Simulation summary

When MnPt2 in No. 141 is calculated with DFT-PBEsol, the intrinsic resistivity at 300 K is 20.0 uOhm cm.